First-principles data

fluorinated monoclinic HfO2(-111), with 18.3 F per nm², reaction Hf* + 4 F* + 2 HBr(g) → Hf vacancy + HfF2Br2(g) + 2 HF(g) at a top Hf atom (originally bonded to 6 F; already out on the surface, 6.3 Å from its lattice site), in a rebuilt form of the surface, 1.31 nm² cell by r²SCAN+rVV10 (remark: this method missed its lab check on which materials etch; the surface has many rebuilt forms, and lower ones may exist; the surface is metastable, as it has a lower form) => overall reaction energy per atom removed 2.96 eV